Simulation summary

Within r2SCAN+rVV10, the (321) surface of Zr6PbTe [Pm-3] is found to have a specific surface energy of 1.57 J/m2.
The (100) face of CrNdGeO5 [Pbam, No. 55] was studied in DFT (r2SCAN), where its specific surface energy equals 1.70 J/m2.